Computed values

chalcopyrite copper gallium sulfide by DFT-r2SCAN => EFG Vzz (Cu) 0.84 ×10²¹ V/m², asymmetry parameter η of the Cu EFG tensor 0.00, abs(CQ) for Cu 4.44 MHz, highest zero-field quadrupole resonance frequency of the Cu nuclei 2.22 MHz, EFG Vzz (Ga) -0.43 ×10²¹ V/m², asymmetry parameter η of the Ga EFG tensor 0.00